{"compound": "gaseous Co(CO)2(NO)(SMe2)⁻", "system": "doublet, in loosely held pieces, anion of: dicarbonyl(dimethyl sulfide)(nitrosyl)cobalt", "method": "ωB97X-D3(BJ)", "zero-point energy [eV]": 2.711}
{"compound": "the reaction OC(O)CC(O)O* → CC(O)O* + CO2* on Ir(100)", "method": "rev-vdW-DF2", "C–C distance at the transition state (breaking bond) [Å]": 2.08, "rigid-slab imaginary frequency at the first-order saddle point, given as a positive number [cm⁻¹]": 370, "q_ads(TS), net Bader charge [e]": -1.10, "E_ZPE(TS) − E_ZPE(IS) [eV]": -0.06}
{"compound": "clean aluminum (111) surface", "system": "ordered monolayer of the thiol C2H6S (R-SH → RS* + ½ H2, R = ethyl), coverage 4.15 molecules nm⁻², 2 per surface cell", "method": "optB88-vdW on rev-vdW-DF2 geometries", "remark": "not checked against measurements; noisy by about 0.05 eV", "work function Φ of the uncoated substrate [eV]": 4.21}
{"compound": "hafnon (HfSiO4)", "system": "Ti_Hf defect, charge -1, spin 1/2, about D2d symmetry, nucleus: O with 1 Si at 1.61 Å, 1 Ti at 2.12 Å and 1 Hf at 2.20 Å, 2.12 Å from the atom with the most spin, mean of 4 alike", "method": "HSE", "¹⁷O principal hyperfine coupling constant (smallest in magnitude) [MHz]": 2.03, "¹⁷O HFC principal value A_ii (second largest in magnitude) [MHz]": 6.62, "largest-magnitude principal value of the ¹⁷O hyperfine tensor [MHz]": 7.55, "core contribution to the ¹⁷O Fermi contact term [MHz]": 0.62}
{"compound": "3-layer stack of α-In2Se3-type Ga2Se3 (fourfold side up) in AcBbA BaCcB CbAaC stacking", "system": "bottom-up stacking notation, uppercase anions", "method": "optB86b-vdW", "remark": "not checked against measurements; rough, as the gap is nearly or fully closed; a negative gap means that bands overlap", "computed band gap [eV]": -0.1}
{"compound": "a Ge dangling bond (backed by two Si and one Ge) near the interface of SiO2 on relaxed Si0.75Ge0.25(001)", "system": "0.9 Å into the Si0.75Ge0.25 from interface 1, total charge 0, reaction: Ge• + H2O → Ge-OH + H", "method": "r²SCAN+rVV10", "remark": "one path at one site in one model; the released atom ends up bonded, not free; not checked against measurements", "forward reaction barrier [eV]": 0.81, "activation energy for the reverse reaction, E_a,r [eV]": 0.69, "reaction energy (negative = exothermic) [eV]": 0.13}
{"compound": "gaseous AlCl3(PH3)", "system": "name: trichloro(phosphine)aluminium", "method": "binary-encounter-Bethe (BEB) theory on G0W0 levels//ωB97X-D3(BJ)", "remark": "not checked against measurements", "electron energy at the ionization cross section maximum [eV]": 65}
{"compound": "pristine NiSi(010) in the Pnma setting with b as the smallest lattice parameter", "system": "intact adsorbed WCl5, adsorbed at a surface density of 0.89 × 10¹⁴ per cm²", "method": "r²SCAN on r²SCAN+rVV10 geometries", "remark": "the thin slab distorts; the surface is metastable, as it has a lower form; at best metastable, as a reacted form is lower", "surface work function in the presence of the adsorbate [eV]": 5.43}
{"compound": "Ta2N", "space_group": "P-31m", "system": "vacancy-mediated migration of In, Ta-site substitutional–vacancy pair, vacancy also on the Ta site", "method": "PBEsol on r²SCAN geometries", "remark": "not checked against measurements", "solute–vacancy binding energy (positive = attractive) [eV]": 0.45}
{"compound": "otherwise H-passivated Si(110) surface", "system": "reaction CH3* + H* → CH4(g) (recombinative desorption) at two top atoms that face each other across a trough (Ge-CH3 and Ge-H), surface supercell of 1.25 nm²", "method": "transition-state theory on rev-vdW-DF2//r²SCAN+rVV10", "remark": "r2SCAN+rVV10 missed its lab check on barriers; a state with two lone dangling bonds may have a lower, spin-polarized form", "log10 of the rate coefficient in s⁻¹ for crossing the barrier from the path's starting point at 400 °C": -2.6, "log10 of the rate coefficient in s⁻¹ for crossing the barrier from the path's starting point at 600 °C": 1.0, "log10 of the rate coefficient in s⁻¹ for crossing the barrier from the path's starting point at 800 °C": 3.3, "log10 of the rate coefficient in s⁻¹ for crossing the barrier from the path's starting point at 1000 °C": 4.8}
{"compound": "silanol-terminated SiO2 (α-cristobalite, (101) face) with 4.9 single ≡Si–OH sites per nm²", "system": "O atom (in C4H10GaO3; bonded to 2 O) of the adsorbed product of the step O-GaEt2* + O3 → O-GaEt(CH2CH2-OOOH)* (earlier: GaEt3 binds at O-H and loses Et as C2H6), adsorbed at a surface density of 0.61 × 10¹⁴ per cm²", "method": "r²SCAN ΔSCF on r²SCAN+rVV10 geometries", "remark": "not checked against measurements; the product may have lower forms", "initial-state part of the O 1s shift (relative to O bonded to 2 O in gaseous O3) [eV]": -4.63}
{"compound": "indium gallium oxide (amorphous, 1 In per 2 Ga)", "system": "O atom (neighbours Ga at 1.82 Å (which has 4 O), Ga at 1.85 Å (4 O), In at 2.16 Å (6 O); 3.89 Å from the defect) at an O vacancy (charge +2; the missing O was bonded to 1 In and 2 Ga; nearest metals Ga at 2.1 Å, Ga at 2.2 Å, In at 2.9 Å, In at 3.3 Å and Ga at 3.4 Å)", "method": "HSE06 on r²SCAN geometries", "remark": "such values missed their lab check; a learned potential made the glass", "¹⁷O C_Q [MHz]": 6.18, "η (EFG)": 0.33}